{"formula": "HfZrB4", "sg": "Pmmm", "xc": "MVS", "mean density of states in a window of roughly ±0.2 eV centred on EF [states/eV per atom]": 0.086}
{"formula": "NbIrCo", "sg": "P63/mmc", "case": "P = 4 GPa", "xc": "r2SCAN+SOC", "mean density of states in a window of roughly ±0.2 eV centred on EF [states/eV per atom]": 0.725}
{"formula": "MgSiSb2", "sg": "Cm", "xc": "LDA", "mean density of states in a window of roughly ±0.2 eV centred on EF [states/eV per atom]": 0.110}
{"formula": "Nb2Al", "sg": "I4/mmm", "case": "using the Nb2In cell parameters", "xc": "HSE06", "mean density of states in a window of roughly ±0.2 eV centred on EF [states/eV per atom]": 0.612, "avg. Fermi velocity vF [10⁵ m/s]": 4.564}
{"formula": "Mo2Ge", "sg": "P-3m1", "xc": "LDA", "mean density of states in a window of roughly ±0.2 eV centred on EF [states/eV per atom]": 0.729, "avg. Fermi velocity vF [10⁵ m/s]": 5.699}
{"formula": "Pd2AsTe", "sg": "P-6m2", "xc": "mBEEF", "mean density of states in a window of roughly ±0.2 eV centred on EF [states/eV per atom]": 0.485, "avg. Fermi velocity vF [10⁵ m/s]": 6.077}
{"formula": "Ti3Mo5", "sg": "Amm2", "xc": "r2SCAN", "mean density of states in a window of roughly ±0.2 eV centred on EF [states/eV per atom]": 1.097}
{"formula": "Ge2Si2C", "sg": "R3m", "xc": "PBEsol", "mean density of states in a window of roughly ±0.2 eV centred on EF [states/eV per atom]": 0.150, "Hill shear modulus [GPa]": 49.08, "Hill Young's modulus EH [GPa]": 125.7, "second-order elastic constant C11 [GPa]": 144.8, "second-order elastic constant C12 [GPa]": 46.71, "second-order elastic constant C13 [GPa]": 68.13}
{"formula": "PdGe", "sg": "P4/nmm", "xc": "r2SCAN", "mean density of states in a window of roughly ±0.2 eV centred on EF [states/eV per atom]": 0.220, "avg. Fermi velocity vF [10⁵ m/s]": 7.784}
{"formula": "h-TiAl2", "case": "-2% isotropic strain within the (100) plane", "xc": "HSE06", "mean density of states in a window of roughly ±0.2 eV centred on EF [states/eV per atom]": 0.288, "total energy per atom referenced to zero strain [meV per atom]": 9.966, "direction-averaged in-plane stress σip (positive for tension) [GPa]": -5.336}
{"formula": "InLaAg2", "sg": "Fm-3m", "xc": "HSE06", "mean density of states in a window of roughly ±0.2 eV centred on EF [states/eV per atom]": 0.301, "avg. Fermi velocity vF [10⁵ m/s]": 7.322}
{"formula": "Co2NiAl3", "sg": "C2/m", "xc": "HISS+SOC", "mean density of states in a window of roughly ±0.2 eV centred on EF [states/eV per atom]": 0.198}
{"formula": "Zr2S", "sg": "P63/mmc", "case": "uniaxially strained by -1.5% along [0001]", "xc": "r2SCAN", "mean density of states in a window of roughly ±0.2 eV centred on EF [states/eV per atom]": 0.358, "total energy per atom referenced to zero strain [meV per atom]": 3.086, "uniaxial tensile stress (negative in compression) [GPa]": -3.365}
{"formula": "Mo2CoP", "sg": "Amm2", "xc": "PBEsol", "mean density of states in a window of roughly ±0.2 eV centred on EF [states/eV per atom]": 0.323, "avg. Fermi velocity vF [10⁵ m/s]": 2.627, "Hill shear modulus [GPa]": 82.23, "Hill Young's modulus EH [GPa]": 224.1, "intraband plasma frequency ωp (isotropic average) [eV]": 2.199, "direction-averaged ρλ [10⁻¹⁶ Ω m²]": 36.53}
{"formula": "Ti2Ta2C3", "sg": "C2/m", "xc": "r2SCAN-L", "mean density of states in a window of roughly ±0.2 eV centred on EF [states/eV per atom]": 0.333}
{"formula": "MgHfIrGa", "sg": "F-43m", "xc": "SCAN", "mean density of states in a window of roughly ±0.2 eV centred on EF [states/eV per atom]": 0.385, "avg. Fermi velocity vF [10⁵ m/s]": 4.811}
{"formula": "TiAuAg2", "sg": "I4/mmm", "case": "using the ScAuAg2 cell parameters", "xc": "HISS", "mean density of states in a window of roughly ±0.2 eV centred on EF [states/eV per atom]": 0.337, "DOS spin polarization near EF [%]": -3.27, "max. atomic spin moment ms [μB]": 1.609}
{"formula": "Zr2PtPd", "sg": "Cmmm", "xc": "SCAN", "mean density of states in a window of roughly ±0.2 eV centred on EF [states/eV per atom]": 1.010, "avg. Fermi velocity vF [10⁵ m/s]": 4.443}
{"formula": "YSc2Ga2N5", "sg": "I4/mmm", "case": "using the YSc2In2N5 cell parameters", "xc": "optB86b-vdW", "mean density of states in a window of roughly ±0.2 eV centred on EF [states/eV per atom]": 0.057}
{"formula": "CaRu2P2", "sg": "I4/mmm", "case": "on the lattice of YbRu2P2", "xc": "r2SCAN+rVV10", "mean density of states in a window of roughly ±0.2 eV centred on EF [states/eV per atom]": 0.261}
{"formula": "Nb2Pt", "sg": "I4/mcm", "case": "-0.8% isotropic strain within the (001) plane", "xc": "r2SCAN+SOC", "mean density of states in a window of roughly ±0.2 eV centred on EF [states/eV per atom]": 0.843, "total energy per atom referenced to zero strain [meV per atom]": 3.229, "direction-averaged in-plane stress σip (positive for tension) [GPa]": -3.653}
{"formula": "PtZn2Al", "sg": "P63/mmc", "xc": "LDA", "mean density of states in a window of roughly ±0.2 eV centred on EF [states/eV per atom]": 0.218}
{"formula": "Ni2AgZn", "sg": "P4/mmm", "case": "P = 6 GPa", "xc": "r2SCAN+rVV10", "mean density of states in a window of roughly ±0.2 eV centred on EF [states/eV per atom]": 0.364, "avg. Fermi velocity vF [10⁵ m/s]": 5.300}
{"formula": "SrPdCu2", "sg": "R-3m", "xc": "HSE06", "remark": "doubtful", "mean density of states in a window of roughly ±0.2 eV centred on EF [states/eV per atom]": 0.299}
{"formula": "CaAg2In", "sg": "Fm-3m", "case": "at 1.5 GPa", "xc": "r2SCAN-L", "mean density of states in a window of roughly ±0.2 eV centred on EF [states/eV per atom]": 0.435, "avg. Fermi velocity vF [10⁵ m/s]": 8.012}
{"formula": "Hg2BrI", "sg": "P42cm", "case": "on the lattice of Au2BrI", "xc": "LDA", "mean density of states in a window of roughly ±0.2 eV centred on EF [states/eV per atom]": 0.927}
{"formula": "HfNbV4", "sg": "F-43m", "xc": "r2SCAN+SOC", "mean density of states in a window of roughly ±0.2 eV centred on EF [states/eV per atom]": 1.829}
{"formula": "Zr6AlC", "sg": "R-3", "case": "on the lattice of Zr6AlO", "xc": "HSE06", "mean density of states in a window of roughly ±0.2 eV centred on EF [states/eV per atom]": 0.734}
{"formula": "ZrSi", "sg": "Fm-3m", "xc": "PBEsol", "mean density of states in a window of roughly ±0.2 eV centred on EF [states/eV per atom]": 0.247, "avg. Fermi velocity vF [10⁵ m/s]": 4.493, "intraband plasma frequency ωp (isotropic average) [eV]": 2.663, "direction-averaged ρλ [10⁻¹⁶ Ω m²]": 35.26, "relative energy E_rel (reference: Cmcm structure) [meV per atom]": 279.8}
{"formula": "CaLaPdZn", "sg": "F-43m", "case": "using the CaLaPdAu cell parameters", "xc": "LDA", "mean density of states in a window of roughly ±0.2 eV centred on EF [states/eV per atom]": 0.667, "avg. Fermi velocity vF [10⁵ m/s]": 4.704}
{"formula": "Mg2Pd3Si", "sg": "R-3m", "xc": "r2SCAN", "mean density of states in a window of roughly ±0.2 eV centred on EF [states/eV per atom]": 0.190}
{"formula": "TaIrGe", "sg": "P-6m2", "xc": "PBEsol", "mean density of states in a window of roughly ±0.2 eV centred on EF [states/eV per atom]": 0.272, "intraband plasma frequency ωp (isotropic average) [eV]": 3.824, "basal-plane Drude plasma energy ħω_p [eV]": 3.908, "ħω_p,c [eV]": 3.650, "direction-averaged ρλ [10⁻¹⁶ Ω m²]": 20.76, "ρλ perpendicular to the c-axis [10⁻¹⁶ Ω m²]": 21.04}